Computed values

- GeSb2Se4 in R3m: rev-vdW-DF2 (remark: doubtful: the gap is so narrow that the bands may be inverted) conduction-band effective mass 0.16 m_e
- trigonal ordered Mg$_{0.5}$Zn$_{0.5}$Se in P3m1, neutral point defect V$_{\mathrm{Zn}}$ (site 1 of 3), 36-atom cell, μ$_{i}$ = μ$_{i}$(pure element): PET-OMat-S (machine-learned potential) formation energy E$_{f}$ 3.2 eV
- VCrSe2 in P-3m1, (10-10) surface, 6.3 Å film: PBEsol (remark: not the ground state) DOS within ~0.2 eV of E$_{F}$ 0.851 states/eV per atom, electron spin polarization in an energy window around E$_{F}$ 15.94 %, maximum local spin moment 3.173 Bohr magnetons
- hexagonal LaZn$_{3}$Si$_{2}$ in P6/mmm, neutral point defect V$_{\mathrm{Si}}$, 36-atom cell, μ$_{i}$ = μ$_{i}$(pure element): PET-OMat-S (machine-learned potential) formation energy E$_{f}$ -0.4 eV
- Heusler Ni2MnSn in Fm-3m, (110) surface, 4.2 Å film: r2SCAN+rVV10 net magnetic moment μ 1.3 μB/atom
- rhombohedral Al$_{2}$CTe(11$\bar{2}$0) in R3m, film thickness 12.7 Å: PBEsol mean nearest-neighbour distance 2.106 Å, film thickness (nucleus to nucleus) 12.22 Å, minimum nearest-neighbour distance 1.850 Å
- orthorhombic ordered W$_{0.5}$Mo$_{0.5}$Si$_{2}$(100) in Cmmm, film thickness 6.7 Å: PBE WF 4.2 eV
- triclinic ordered Sb$_{2}$Se$_{0.5}$Te$_{2.5}$ in P$\bar{1}$, neutral point defect V$_{\mathrm{Sb}}$ (next to 1 Se and 5 Te), 30-atom cell, μ$_{i}$ = μ$_{i}$(pure element): PBE+D3(BJ) formation energy E$_{f}$ 1.6 eV
- rhombohedral Bi$_{2}$Te$_{3}$ in R$\bar{3}$m, neutral point defect V$_{\mathrm{Te}}$ (6-fold site), 35-atom supercell at -2.25% (0001) epitaxial strain: PBE+D3(BJ) average outward relaxation of the first-neighbor shell around the defect -0.159 Å, maximum change in position of a host atom 0.174 Å
- monoclinic ordered W$_{0.75}$Mo$_{0.25}$ in P2$_{1}$/m: PBEsol unit-cell edge length a 5.225 Å, cell length b 4.450 Å, unit-cell parameter c 5.462 Å, ρ$_{calc}$ 17.20 g cm⁻³, mean nearest-neighbour distance 2.725 Å, β (conventional cell) 100.0 degrees
- monoclinic Ti$_{2}$IrPtSi$_{4}$ in Pm, point defect Hf$_{\mathrm{Ti}}$ (site 2 of 2), 1 out of 8: PBEsol unit-cell edge length a 4.664 Å, cell length b 3.822 Å, unit-cell parameter c 6.434 Å, average bond length at the dopant site (7 nearest neighbors) 2.640 Å, lattice volume change on a per-atom basis 1.081 %
- hexagonal CrMo$_{3}$C$_{2}$N$_{2}$(11$\bar{2}$0) in P$\bar{6}$m2, film thickness 5.6 Å: LDA (remark: doubtful) WF 4.5 eV
- CaCu5-type LaNi$_{5}$ in P6/mmm, point defect Pt$_{\mathrm{Ni}}$ (8-fold site), 1 out of 30: r2SCAN DOS within ~0.4 eV of E$_{F}$ 0.805 states/eV per atom, electron spin polarization in an energy window around E$_{F}$ -51.56 %, total spin moment per cell 10.7 Bohr magnetons, maximum local spin moment 0.516 Bohr magnetons
- trigonal ordered GaSe$_{0.75}$S$_{0.25}$ in P3m1: HSE06 calculated largest energy gap near the Fermi level 1.839 eV, calculated HOMO-LUMO gap 1.839 eV
- Mg2ZnO3 in P-3m1, N substituting for O (next to 1 Mg and 4 Zn), 16.7% N: PBEsol (remark: doubtful: the moment doesn't fit the electron count, so bands are partly filled on this k-mesh) total spin moment per cell 0.747 Bohr magnetons, maximum local spin moment 0.344 Bohr magnetons
- trigonal Bi$_{5}$SbSe$_{6}$ in P3m1, point defect Sn$_{\mathrm{Bi}}$ (site 3 of 5), 1 out of 15: vdW-DF-cx calculated HOMO-LUMO gap 0.000 eV